Task: estimate the r2SCAN result for Cs₂Th(AsO₄)₂ (space group I4₁/amd, No. 141).
Answer: electrons per atom (filled shells, Cs 5p) 6.0, band centre from the valence band top (filled shells, Cs 5p) -6.29 eV, electrons per atom (filled shells, Th 6d) 1.3, band centre from the valence band top (filled shells, Th 6d) -2.81 eV, electrons per atom (filled shells, Th 5f) 0.6 and band centre from the valence band top (filled shells, Th 5f) -1.75 eV

Q: What does r2SCAN give for HfZrAs (space group Pnma)?
A: The electrons per atom (filled shells, As 4p) is 3.7 and the band centre from the Fermi level (filled shells, As 4p) is -4.08 eV.

Q: What does r2SCAN give for LiTlSeO₄ (space group P6₃, No. 173)?
A: The electrons per atom (filled shells, Tl 6s) is 1.9, the band centre from the valence band top (filled shells, Tl 6s) is -2.09 eV, the electrons per atom (filled shells, Tl 6p) is 0.5, the band centre from the valence band top (filled shells, Tl 6p) is -2.51 eV, the electrons per atom (filled shells, Se 4p) is 1.4 and the band centre from the valence band top (filled shells, Se 4p) is -5.45 eV.

Task: estimate the r2SCAN result for Nb₆NiAl₂ (space group P6̄2m, No. 189).
Answer: electrons per atom (filled shells, Nb 4d) 4.3, band centre from the Fermi level (filled shells, Nb 4d) -1.90 eV, electrons per atom (filled shells, Ni 3d) 8.6, band centre from the Fermi level (filled shells, Ni 3d) -3.04 eV, electrons per atom (filled shells, Al 3p) 2.2 and band centre from the Fermi level (filled shells, Al 3p) -2.35 eV